Simulation summary

Task: estimate the DFT-r2SCAN result for Ba3Ti2O7 (C2).
Answer: net magnetization 0.00 μB per atom

Q: What does r2SCANh give for Li3B3N4 (Pbcm)?
A: The net magnetization is 0.00 μB per atom.

Task: estimate the r2SCAN+rVV10 result for Bi3YbSrLi5 (I4mm).
Answer: net magnetization 0.00 μB per atom

Task: estimate the DFT-r2SCAN result for β-TiAl2O5.
Answer: net magnetization 0.00 μB per atom

Q: What does DFT-r2SCAN give for PbRbCl3 (Im-3)?
A: The net magnetization is 0.00 μB per atom.

Q: What does DFT-r2SCAN give for Ga4YbSr (P6/mmm)?
A: The net magnetization is 0.05 μB per atom.

Q: What does DFT-r2SCAN give for Au2CsAs (P4/nmm)?
A: The net magnetization is 0.00 μB per atom.

Q: What does DFT-r2SCAN give for RbCsO (F-43m)?
A: The net magnetization is 0.00 μB per atom.

Task: estimate the r2SCAN+U result for Mn3O2F2 (C2/m) (remark: the magnetic order is undecided).
Answer: net magnetization 0.71 μB per atom

Q: What does DFT-r2SCAN give for NpRbO3 (Pm-3m)?
A: The net magnetization is 0.00 μB per atom.

Task: estimate the r2SCAN+U result for NiSiO3 (R-3).
Answer: net magnetization 0.00 μB per atom

Task: estimate the DFT-r2SCAN result for Cu2Y2O5 (Pna21).
Answer: net magnetization 0.00 μB per atom

Task: estimate the r2SCAN+U+rVV10 result for TiLiCl3 (R32).
Answer: net magnetization 0.40 μB per atom

Task: estimate the DFT-r2SCAN result for La2CdZrO6 (P21/c).
Answer: net magnetization 0.00 μB per atom

Q: What does r2SCAN+D4 give for Bi2Ag3Te3I3 (P31m)?
A: The net magnetization is 0.00 μB per atom.

Task: estimate the DFT-PBE result for Hf4N5I (P-3m1).
Answer: net magnetization 0.00 μB per atom

Q: What does r2SCAN+D4 give for HgBrCl (Pnma)?
A: The net magnetization is 0.00 μB per atom.

Q: What does DFT-PBEsol give for Zr3Cr4Ge4 (I4/mmm)?
A: The net magnetization is 0.00 μB per atom.

Q: What does DFT-r2SCAN give for Li4TiS4 (I-42m)?
A: The net magnetization is 0.00 μB per atom.

Q: What does DFT-r2SCAN give for Mn3TiTe4 (P-3m1)?
A: The net magnetization is 0.00 μB per atom.

Task: estimate the DFT-r2SCAN result for La2LiH4 (I4/mmm).
Answer: net magnetization 0.00 μB per atom

Q: What does r2SCAN+rVV10 give for CsGeBr2Cl (P3m1)?
A: The net magnetization is 0.00 μB per atom.

Q: What does DFT-HSE06 give for PdRb3H3 (P4/mbm)?
A: The net magnetization is 0.00 μB per atom.

Q: What does HSEsol give for HgBaO2 (Pnnm)?
A: The net magnetization is 0.00 μB per atom.

Task: estimate the DFT-r2SCAN result for YB3C (P4/mbm).
Answer: net magnetization 0.00 μB per atom

Q: What does DFT-r2SCAN give for Ir3ErB2 (P6/mmm) (remark: 4f moments left out)?
A: The net magnetization is 0.00 μB per atom.

Q: What does r2SCAN+rVV10 give for HgCsF (P4/nmm)?
A: The net magnetization is 0.00 μB per atom.

Q: What does DFT-r2SCAN give for KCl3 (C2/m)?
A: The net magnetization is 0.00 μB per atom.

Q: What does DFT-r2SCAN give for vacancy-ordered double perovskite Rb2PtBr6 (Fm-3m)?
A: The net magnetization is 0.00 μB per atom.

Q: What does r2SCAN+U give for VSiF6 (R-3) (remark: the magnetic order is undecided)?
A: The net magnetization is 0.38 μB per atom.

Task: estimate the DFT-r2SCAN result for VNa3O4 (P63mc).
Answer: net magnetization 0.00 μB per atom

Q: What does r2SCAN+rVV10 give for Ru3RbO5N (P21/m)?
A: The net magnetization is 0.00 μB per atom.